compound & space group & system & method & result & expt. \\
\hline
orthorhombic AgRu$_2$Al$_3$In & #38 & +3.6% biaxial (001) strain at constant perpendicular cell length & r2SCAN meta-GGA & DOS within ~0.4 eV of E$_F$ 0.403 states/eV per atom; strain energy 35.74 meV per atom; average in-plane stress (tensile positive) 9.454 GPa & - \\
tetragonal FeNi$_2$Ga & #123 & - & r2SCAN meta-GGA & net spin moment 0.98 Bohr magnetons per atom & FeNi2Ga (orthorhombic martensite): saturation moment per atom = 0.792 μB (5 K) \\
Al6BAs7 & R3m & +1.5% biaxial strain in the (0001) plane & HSE06 hybrid DFT & strain perpendicular to the (0001) plane -0.693 % & - \\
monoclinic SbAs$_3$Se$_6$ & #11 & ε_[100] = -0.8%, uniaxial & rev-vdW-DF2 & volume per atom 25.2 Å3/atom & - \\
triclinic CoIrSb$_2$O$_8$ & #2 & +1.5% equibiaxial strain in (010) & MGGAC & DOS within ~0.4 eV of E$_F$ 0.429 states/eV per atom & - \\
La5As4P & R-3m & - & SevenNet-l3i5 (machine-learned potential) & lowest Γ-point phonon frequency excluding acoustic modes (imaginary reported as negative) 47.16 1/cm & - \\
Hf2Ti2Cr3N7 & R3m & - & PBEsol+DMFT & largest screened d-shell local moment in the paramagnetic phase 1.924 Bohr magnetons; maximum short-time (τ = 0) d-shell moment 2.450 Bohr magnetons & - \\
monoclinic SnS$_2$O$_8$ & #12 & at 2 gigapascals & DFT-LDA & electron effective mass 0.75 mₑ & - \\
MgPbSSe & P-6m2 & +1.6% biaxial strain in the (0001) plane & GGA-PBEsol & strain energy 3.722 meV per atom; average in-plane stress (tensile positive) 1.634 GPa & - \\
BMoO4 & I-4 & keeping the CrBO4 lattice & PBEsol+DMFT & calculated E$_{gap}$ 0.00 eV & - \\
orthorhombic Zr$_6$FeCd$_5$ & #71 & at 2 gigapascals & DFT-LDA & calculated E$_{gap}$ 0.00 eV & - \\
AuCuBr6 & R-3 & - & GGA-PBEsol & volume per atom 26.2 Å3/atom & - \\
B5P3As2 & C2 & - & PET-MAD-S 1.6 (machine-learned potential) & elastic Debye temperature θ$_D$ 844.0 K & - \\
tetragonal CuInGeS$_4$ & #82 & - & PET-OMAD-S+D3(BJ) (machine-learned potential) & polycrystalline shear modulus in the Voigt-Reuss-Hill approximation 22.78 GPa; Hill Young's modulus E$_H$ 58.69 GPa; elastic modulus C$_{11}$ 65.52 GPa; elastic modulus C$_{12}$ 28.54 GPa; elastic modulus C$_{13}$ 41.39 GPa; elastic modulus C$_{33}$ 64.71 GPa & - \\
rhombohedral SrTiF$_6$ (strontium hexafluorotitanate) & #166 & with the lattice vectors of SrCrF$_6$ & r2SCAN meta-GGA & K$_0$ 83 GPa & - \\
tetragonal Sc$_2$MoO$_6$ & #121 & - & PET-OMAD-S (machine-learned potential) & K$_0$ 153 GPa & - \\